Computed values

We ran r2SCAN meta-GGA on RhZn6 (space group Fm-3m) and found that its plasma frequency is 4.42 eV, its rms Fermi velocity is 6.30 ×10⁵ m/s and its resistivity times mean free path is 17.1 ×10⁻¹⁶ Ω m².

When PdAuZnAl (space group F-43m) is calculated with r2SCAN meta-GGA, the plasma frequency is 8.72 eV, the rms Fermi velocity is 12.9 ×10⁵ m/s and the resistivity times mean free path is 8.36 ×10⁻¹⁶ Ω m².